DFT results

At the r2SCAN meta-GGA level, EuCu2 (Imma) shows an interband ε2 (3 eV) of 9.1 and an interband ε2 (5 eV) of 4.6. According to r2SCAN meta-GGA, Hf5RuRh4 (P4/mmm) has an interband ε2 (3 eV) of 9.8 and an interband ε2 (5 eV) of 13. At the r2SCAN meta-GGA level, La2AgAu4Ga3 (P-4m2) shows an interband ε2 (0.5 eV) of 90, an interband ε2 (0.75 eV) of 45, an interband ε2 (1 eV) of 31, an interband ε2 (1.25 eV) of 25, an interband ε2 (1.5 eV) of 22 and an interband ε2 (2 eV) of 14. At the r2SCAN+rVV10 level, RbNa2Te2 (P21/m) shows an interband ε2 (0.5 eV) of 0.06, an interband ε2 (0.75 eV) of 0.07, an interband ε2 (1 eV) of 0.08, an interband ε2 (1.25 eV) of 0.08, an interband ε2 (1.5 eV) of 0.09 and an interband ε2 (2 eV) of 0.15. According to r2SCAN meta-GGA, La2IrCuGe4 (Amm2) has an interband ε2 (0.5 eV) of 60, an interband ε2 (0.75 eV) of 53, an interband ε2 (1 eV) of 34, an interband ε2 (1.25 eV) of 25, an interband ε2 (1.5 eV) of 23 and an interband ε2 (2 eV) of 15. According to r2SCAN meta-GGA, Zr3Rh2Pd (P4/mmm) has an interband ε2 (3 eV) of 8.5 and an interband ε2 (5 eV) of 12. At the r2SCAN meta-GGA level, NbMnRuRh (F-43m) shows an interband ε2 (3 eV) of 32 and an interband ε2 (5 eV) of 11. At the r2SCAN meta-GGA level, NbVWMo (F-43m) shows an interband ε2 (3 eV) of 19 and an interband ε2 (5 eV) of 20. According to r2SCAN+rVV10, Cs3In2Cl7 (I4/mmm) has an interband ε2 (0.5 eV) of 0.32, an interband ε2 (0.75 eV) of 10, an interband ε2 (1 eV) of 0.03, an interband ε2 (1.25 eV) of 0.00, an interband ε2 (1.5 eV) of 0.00 and an interband ε2 (2 eV) of 0.00. According to r2SCAN meta-GGA, Sr2AgIn (P21/m) has an interband ε2 (0.5 eV) of 61, an interband ε2 (0.75 eV) of 48, an interband ε2 (1 eV) of 29, an interband ε2 (1.25 eV) of 18, an interband ε2 (1.5 eV) of 15 and an interband ε2 (2 eV) of 9.5. At the r2SCAN meta-GGA level, MgAg2Zn (I-4m2) shows an interband ε2 (0.5 eV) of 37, an interband ε2 (0.75 eV) of 59, an interband ε2 (1 eV) of 55, an interband ε2 (1.25 eV) of 30, an interband ε2 (1.5 eV) of 20 and an interband ε2 (2 eV) of 14. At the r2SCAN meta-GGA level, LaMgPd6 (P4/mmm) shows an interband ε2 (0.5 eV) of 22, an interband ε2 (0.75 eV) of 26, an interband ε2 (1 eV) of 22, an interband ε2 (1.25 eV) of 20, an interband ε2 (1.5 eV) of 22 and an interband ε2 (2 eV) of 17. At the r2SCAN meta-GGA level, Sr3Pt2Sn4 (C2/m) shows an interband ε2 (3 eV) of 14 and an interband ε2 (5 eV) of 6.3. According to r2SCAN meta-GGA, Zr4ZnSb (P4/mcc) has an interband ε2 (0.5 eV) of 63, an interband ε2 (0.75 eV) of 51, an interband ε2 (1 eV) of 36, an interband ε2 (1.25 eV) of 23, an interband ε2 (1.5 eV) of 23 and an interband ε2 (2 eV) of 21. At the r2SCAN meta-GGA level, Zr4SnC3 (P63/mmc) shows an interband ε2 (0.5 eV) of 25, an interband ε2 (0.75 eV) of 23, an interband ε2 (1 eV) of 29, an interband ε2 (1.25 eV) of 27, an interband ε2 (1.5 eV) of 22 and an interband ε2 (2 eV) of 20. According to r2SCAN meta-GGA, LaPtAlSi2 (I4mm) has an interband ε2 (3 eV) of 15 and an interband ε2 (5 eV) of 7.3.